Ti2VSi3 (Amm2); PET-OMat-S (machine-learned potential); E_form -0.49 eV per atom
Ti4AuZnC2 (P-6m2); AM05; E_form -0.62 eV per atom
Ga2AlBP4 (P3m1); HSE (remark: doubtful: it includes the strain energy of another functional's geometry); E_form -0.34 eV per atom
Ca6ZrS8 (Fm-3m); AM05; E_form -1.98 eV per atom
Ga2AlB2As5 (R3m); r2SCAN+rVV10+SOC; E_form -0.15 eV per atom
Sc2TiB6 (P6/mmm); TM; E_form -0.96 eV per atom
Cs2KRbTe2 (P-4m2); MACE-MPA-0 (machine-learned potential); E_form -1.03 eV per atom
ordered Sn0.2Ge0.4Si0.4 (Cm); WC (remark: doubtful: it includes the strain energy of another functional's geometry); E_form 0.06 eV per atom
K4Au4Se2TeS (Imm2); DFT-LDA (remark: doubtful: it relaxed to a cell whose proportions differ from the given one's by over 8%); E_form -0.63 eV per atom
Sr2PtTeO6 (C2/m); GGA-PBEsol; E_form -1.85 eV per atom
Sr4MgZnAl2In4 (P1); PBEsol+D3(BJ) (remark: doubtful: it includes the strain energy of another functional's geometry); E_form -0.37 eV per atom
Nb2CN (Pmma); HSE (remark: doubtful: it includes the strain energy of another functional's geometry); E_form -0.93 eV per atom
Cd6Te3S2Se (Cm); GGA-PBEsol; E_form -0.48 eV per atom
AgAlSnSe4 (I-4); MACE-MPA-0 (machine-learned potential); E_form -0.52 eV per atom
TiVSi2 (Pmn21); GGA-PBEsol; E_form -0.66 eV per atom
KAlO2 (P63/mmc); RPA@r2SCAN; E_form -2.69 eV per atom [measured: KAlO2 (Pbca): formation enthalpy = -1141 kJ/mol, or -2.956 eV/atom (298 K)]
BaSrTlTaO6 (F-43m); DFT-LDA (remark: doubtful: it includes the strain energy of another functional's geometry); E_form -2.77 eV per atom
NaBiS2 (I41/amd); GGA-PBEsol; E_form -0.77 eV per atom
BeCd3SeTe3 (R3m); r2SCAN+SOC (remark: doubtful: it includes the strain energy of another functional's geometry); E_form -0.46 eV per atom
BaAuIn3 (I4mm); HSE; E_form -0.55 eV per atom
NbRuRhGa (F-43m); r²SCAN; E_form -0.53 eV per atom
CsTiO6I (P312); r²SCAN; E_form -1.68 eV per atom
Al2Cu3Ge (R-3m); GGA-PBEsol; E_form -0.01 eV per atom
Au2In3Sb (P-4m2); r2SCAN+SOC; E_form -0.22 eV per atom
Pb3SnTi2O9 (P4mm); GGA-PBEsol (remark: doubtful: it relaxed to a cell whose proportions differ from the given one's by over 8%); E_form -2.06 eV per atom
MgCd3S2Se2 (R3m); r2SCAN+rVV10 (remark: doubtful: it includes the strain energy of another functional's geometry); E_form -0.95 eV per atom
LuZrF6 (Fm-3m); r²SCAN; E_form -3.89 eV per atom
ordered Al0.75Ga0.25N (Amm2); RPA@r2SCAN; E_form -1.32 eV per atom
CaPdSb2O6 (R3); WC; E_form -1.36 eV per atom
Sr4In6O12Te (I-43m); DFT-LDA (remark: doubtful: it includes the strain energy of another functional's geometry); E_form -2.01 eV per atom
PbSnTe2 (R-3m); DFT-LDA; E_form -0.31 eV per atom
Mo2NiAl3 (R-3m); MS-B86bl; E_form -0.34 eV per atom